HSE06 ΔSCF on r2SCAN+rVV10 geometries run on amorphous SiO2 with 4.1 OH per nm², surface O atom (bonded to Si, and to Sn of the adsorbate; 0.4 Å below the adsorbate-free surface's top heavy atom; one of 3 alike) beside the adsorbed product of the step O-H* + (O)2Sn(NMe2)2* → (O)3Sn(NMe2)* + HNMe2 (earlier: Sn(NMe2)4 binds at O-H and loses NMe2 as HNMe2, then the grafted group loses NMe2 as HNMe2 to another O-H), coverage 0.69 per nm² (remark: its lab check passed, but had no case like this; one small patch, and a learned potential made the glass; the surface is metastable, as it has a lower form; the product may have lower forms) finished: core-level O 1s binding energy (from the vacuum level of the adsorbate-free surface, calibrated to one measured line) = 537.40 eV, core-level O 1s binding-energy shift (relative to the substrate's own line) = -0.77 eV